{"formula": "MgZnS2", "sg": "Cm", "xc": "r²SCAN shifted to the HSE06 gap", "RI at 589 nm (24° from the c axis)": 2.18, "real part of the refractive index at 589 nm with the electric field 14° off the a axis": 2.19, "refractive index along the b axis at 589 nm": 2.20}
{"formula": "LaNi2GeP", "sg": "I4mm", "xc": "r²SCAN", "modulus of the nickel nuclear quadrupole coupling e²Qq/h [MHz]": 4.47, "highest NQR transition frequency for Ni [MHz]": 2.53, "main component V_zz of the EFG tensor at Ge [×10²¹ V/m²]": 11.5, "asymmetry parameter of the electric field gradient at Ge": 0.00, "modulus of the germanium nuclear quadrupole coupling e²Qq/h [MHz]": 54.6, "highest NQR transition frequency for Ge [MHz]": 9.09}
{"formula": "Cs2TiI5", "sg": "I4mm", "xc": "r²SCAN+U+rVV10 shifted to the HSE06 gap", "refractive index n (λ → ∞)": 1.90, "optical dielectric constant": 3.60, "real refractive index (589 nm)": 1.98, "birefringence in the long-wavelength limit": 0.003, "birefringence at 589 nm": 0.011, "optical absorption edge at 1 μm⁻¹ (direct transitions only) [eV]": 3.18}
{"formula": "SrPdAsO6", "sg": "P312", "xc": "r²SCAN", "Sr 4d PDOS at E_F (states/eV/Sr atom)": 0.020, "Pd 4d PDOS at E_F (states/eV/Pd atom)": 0.64, "As 4s PDOS at E_F (states/eV/As atom)": 0.003, "As 4p PDOS at E_F (states/eV/As atom)": 0.011, "O 2p PDOS at E_F (states/eV/O atom)": 0.36}
{"formula": "Ba6Sb3As", "sg": "P21/c", "xc": "r²SCAN+rVV10", "m_e* [m₀]": 0.32}
{"formula": "FeAl2", "sg": "Pnma", "xc": "r²SCAN", "main component V_zz of the EFG tensor at Fe [×10²¹ V/m²]": 3.39, "asymmetry parameter of the electric field gradient at Fe": 0.84}
{"formula": "YbZr4S8", "sg": "R-3m", "xc": "r²SCAN", "spectral width of the hyperbolic regime [eV]": 0.07, "mean interband ε″ (800–2500 nm)": 6.4}
{"formula": "HfPt12In3", "sg": "P4/mmm", "xc": "r²SCAN", "shortest Hf–Pt bond length [Å]": 2.81, "shortest Pt–Pt bond length [Å]": 2.81, "shortest Pt–In bond length [Å]": 2.82}
{"formula": "BaBi2Te4", "sg": "Cmcm", "xc": "r²SCAN+rVV10", "V/N [A^3/atom]": 37}
{"formula": "PdP3", "sg": "Im-3", "xc": "r²SCAN", "Pd 4d PDOS per atom integrated over occupied states": 9.0, "palladium 4d band centre (filled states only, Fermi level at zero) [eV]": -4.53, "P 3p PDOS per atom integrated over occupied states": 3.4, "phosphorus 3p band centre (filled states only, Fermi level at zero) [eV]": -4.80}
{"formula": "Sr3InRhO6", "sg": "R-3c", "xc": "r²SCAN shifted to the HSE06 gap", "optical absorption edge at 1 μm⁻¹ (direct transitions only) [eV]": 3.96, "calculated onset–gap separation (E_onset − E_gap) [eV]": 0.64, "optical absorption edge at 10 μm⁻¹ (direct transitions only) [eV]": 4.28, "α at 589 nm (direct transitions only) [per μm]": 0.00, "theoretical maximum power conversion efficiency of a 0.5 μm thick solar cell from direct absorption [%]": 0.1}
{"formula": "BaAuPuS3", "sg": "Cmcm", "xc": "r²SCAN", "m_e* [m₀]": 7.90}